We ran LDA on intermetallic TaTi2 [#227] and found that its magnetic moment per atom is 0.00 μB/atom.